Simulation summary

Formula; Symmetry; Theory; Result
Tl6SI4; P4/mnc; r2SCAN+rVV10; band centre from the valence band top (filled shells, I 5p) -1.99 eV
BaYAgTe3; Cmcm; r2SCAN+rVV10; "band centre from the valence band top (filled shells, Te 5s) -10.80 eV; electrons per atom (filled shells, Te 5p) 4.9; band centre from the valence band top (filled shells, Te 5p) -2.29 eV"
CoFeAlSe4; P4122; DFT-r2SCAN; band centre from the valence band top (filled shells, Se 4p) -3.50 eV
CsSnSbSe3; P21/m; r2SCAN+rVV10; "band centre from the valence band top (filled shells, Sb 5s) -8.32 eV; electrons per atom (filled shells, Sb 5p) 2.4; electrons per atom (filled shells, Se 4p) 4.6; band centre from the valence band top (filled shells, Se 4p) -2.66 eV"
Na3AcSc2Te6; C2/m; r2SCAN+rVV10; "band centre from the valence band top (filled shells, Te 5s) -10.22 eV; electrons per atom (filled shells, Te 5p) 4.8; band centre from the valence band top (filled shells, Te 5p) -1.81 eV"
Ag2AlSbTe4; I-4; r2SCAN+rVV10; "band centre from the valence band top (filled shells, Sb 5p) -3.80 eV; electrons per atom (filled shells, Te 5s) 1.8; band centre from the valence band top (filled shells, Te 5s) -11.63 eV; electrons per atom (filled shells, Te 5p) 4.5; band centre from the valence band top (filled shells, Te 5p) -3.04 eV"
Bi3TeCl7; P3m1; r2SCAN+rVV10; "band centre from the valence band top (filled shells, Te 5p) -0.99 eV; electrons per atom (filled shells, Cl 3p) 5.4; band centre from the valence band top (filled shells, Cl 3p) -2.29 eV"
Ra3MnPaS6; R-3c; r2SCAN+rVV10; band centre from the valence band top (filled shells, S 3p) -3.39 eV
chalcopyrite zinc germanium phosphide; -; DFT-r2SCAN; band centre from the valence band top (filled shells, P 3p) -3.22 eV
RbLaTiSe4; P21/m; r2SCAN+rVV10; "band centre from the valence band top (filled shells, Ti 3d) -1.77 eV; electrons per atom (filled shells, Se 4p) 4.7; band centre from the valence band top (filled shells, Se 4p) -1.66 eV"
RbTl2MoBr8; P2/m; r2SCAN+U+rVV10; "band centre from the valence band top (filled shells, Mo 4d) -3.28 eV; electrons per atom (filled shells, Br 4p) 5.3; band centre from the valence band top (filled shells, Br 4p) -2.46 eV"
Tl3MnIn3Br8; R-3m; r2SCAN+U+rVV10; "band centre from the valence band top (filled shells, In 5s) -2.55 eV; electrons per atom (filled shells, In 5p) 0.8; electrons per atom (filled shells, Br 4p) 5.4; band centre from the valence band top (filled shells, Br 4p) -2.65 eV"
TlHgRuCl6; C2; r2SCAN+rVV10; "band centre from the valence band top (filled shells, Ru 4d) -2.53 eV; electrons per atom (filled shells, Cl 3p) 5.4; band centre from the valence band top (filled shells, Cl 3p) -3.41 eV"
Sr2AgBiS4; P2/m; r2SCAN+rVV10; band centre from the valence band top (filled shells, S 3p) -2.37 eV
BaAg2SiSe2S2; C2; r2SCAN+rVV10; "band centre from the valence band top (filled shells, Se 4p) -3.50 eV; electrons per atom (filled shells, S 3p) 4.9; band centre from the valence band top (filled shells, S 3p) -3.95 eV"
KSn2Se4; Cm; r2SCAN+rVV10; band centre from the valence band top (filled shells, Se 4p) -1.91 eV
Rb2SnBr5Cl; I4mm; r2SCAN+rVV10; "band centre from the valence band top (filled shells, Br 4p) -1.37 eV; electrons per atom (filled shells, Cl 3p) 5.5; band centre from the valence band top (filled shells, Cl 3p) -1.87 eV"
Pb2HgCl6; Pnnm; r2SCAN+rVV10; band centre from the valence band top (filled shells, Cl 3p) -1.97 eV
KSbS2; C2/c; r2SCAN+rVV10; band centre from the valence band top (filled shells, S 3p) -2.20 eV
MnGa2Br2Cl6; C2/m; r2SCAN+U+rVV10; "band centre from the valence band top (filled shells, Br 4p) -0.84 eV; electrons per atom (filled shells, Cl 3p) 5.4; band centre from the valence band top (filled shells, Cl 3p) -2.26 eV"
Ba3AlS4Br; Pnma; r2SCAN+rVV10; band centre from the valence band top (filled shells, Br 4p) -2.81 eV
Rb2Cu2PuSe4; C2/m; r2SCAN+rVV10; "band centre from the valence band top (filled shells, Pu 5f) -1.45 eV; electrons per atom (filled shells, Se 4p) 4.8; band centre from the valence band top (filled shells, Se 4p) -2.81 eV"
NbIBr3Cl; P-1; r2SCAN+rVV10; band centre from the valence band top (filled shells, Cl 3p) -2.30 eV
Li2MnNpS4; P2/m; DFT-r2SCAN; band centre from the valence band top (filled shells, S 3p) -2.83 eV